- Y₂FeIrGa₄ [Amm2, orthorhombic], point defect Ir(Y) (q = 0) (next to 2 Fe, 10 Ga, 3 Ir and 2 Y), 32-atom cell: GGA-PBEsol (remark: not the ground state) mean density of states in a window of roughly ±0.4 eV centred on EF 0.684 states/eV per atom, spin polarization near the Fermi level -30.67 %, total spin magnetic moment of the cell 6.213 μB, max. atomic spin moment ms 1.749 μB
- CaPtGa₂(001) surface [Cmcm, orthorhombic], 13.8 Å film: GGA-PBEsol electron work function 4.16 eV
- KLi2F3 [I4/mmm], (100) surface, 5.6 Å film: HSE calculated bandgap 7.66 eV
- PtTe [R3̄m, rhombohedral], point defect Se(Pt), 1 in 14: r2SCAN+rVV10 (remark: doubtful) ΔE_sub 1.24 eV
- CrAu₈Ag₂(001) surface [P1̄, triclinic], 7.6 Å film: GGA-PBEsol (remark: not the ground state) surface energy γ 1.29 J/m^2
- Ru₄Rh₃Co₅ [P3m1, trigonal], point defect Pd(Ru) (site 1 of 4), 25% Pd: GGA-PBEsol (remark: doubtful) mean density of states in a window of roughly ±0.4 eV centred on EF 1.201 states/eV per atom, spin polarization near the Fermi level -3.42 %, total spin magnetic moment of the cell 6.043 μB, max. atomic spin moment ms 1.738 μB
- YNi₃AlTl [Imma, orthorhombic]: HSE mean density of states in a window of roughly ±0.4 eV centred on EF 0.552 states/eV per atom
- CaPtN [P4₂/mmc, tetragonal], point defect Nᵢ (q = 0), 24-atom cell, from the pure elements: rSCAN (remark: doubtful: it includes the strain energy of another functional's geometry) energy of formation 2.02 eV
- pyrite LiO₂(001) surface, 9.6 Å film: r²SCAN electron affinity (EA) 4.71 eV
- ScIn2N3 [Immm], (010) surface, 7.0 Å film: r2SCAN+rVV10+SOC surface energy γ 1.25 J/m^2
- NaBa₃NbO₆ [R3̄c, rhombohedral], point defect V(Nb) (q = 0), 44-atom cell, from the pure elements: GGA-PBEsol energy of formation 16.21 eV
- MgPt₅Pd₂ [I4/mmm, tetragonal]: r2SCAN+SOC (remark: doubtful: it includes the strain energy of another functional's geometry) formation energy from the elements -0.33 eV/atom
- MgCo [Fd-3m], neutral Co vacancy (site 2 of 2), 24-atom cell: r²SCAN average outward displacement of the defect's nearest neighbors 0.009 angstrom, maximum host-atom displacement Δr_max 0.095 angstrom
- Mg₂SiO₄ [P3̄m1, trigonal], point defect Re(Mg) (site 1 of 2), 1 in 8: DFT-LDA total spin magnetic moment of the cell 1 μB, max. atomic spin moment ms 0.838 μB
- SnSe2 [R-3m], sheet, 1 layer: rVV10 electron affinity (EA) 5.49 eV; vs lab value: SnSe2 (P-3m1): electron affinity 5.18 eV (n-type)
- CdSn₄Te₅(100) surface [I4/m, tetragonal], 19.7 Å film: r²SCAN (remark: doubtful: it includes the strain energy of another functional's geometry) surface energy γ 0.24 J/m^2
- MgHf2Zr [P4mm], In substituting for Mg, 1 in 9: r²SCAN (remark: doubtful: the k-mesh, or the interpolation on it, may be too coarse) lattice constant a 3.131 angstrom, c 9.189 angstrom, average distance from the dopant site to its 12 nearest neighbors 3.202 angstrom
- LiScZrCoCu₂Al₃ [Pm, monoclinic]: r2SCAN+rVV10 formation energy from the elements -0.31 eV/atom
- Y₂ScRh₃(101) surface [P4/mmm, tetragonal], 9.4 Å film: r²SCAN average nearest-neighbour interatomic distance 2.709 angstrom, film thickness (nucleus to nucleus) 8.159 angstrom, closest atom–atom distance 2.563 angstrom
- SrCaCr₂O₈(100) surface [I4̄m2, tetragonal], 3.7 Å film: HSEsol calculated Eg^dir 4.637 eV
- Mg2Y3 [P4/mmm], neutral Y-on-Mg antisite (site 1 of 2), 40-atom cell, Y-rich: r²SCAN energy of formation 0.63 eV
- Ca4Zn3In [I4/mmm], (100) surface, 13.0 Å film: r²SCAN mean density of states in a window of roughly ±0.2 eV centred on EF 0.649 states/eV per atom
- RuSeTe(001) surface [P2₁3, cubic], 9.2 Å film: MS0 electron affinity (EA) 4.18 eV
- Zr₅Zn₂Sn [Fmmm, orthorhombic], point defect V(Zn) (q = 0) (site 1 of 2), 32-atom cell, from the pure elements: r²SCAN (remark: doubtful: it includes the strain energy of another functional's geometry) energy of formation 1.28 eV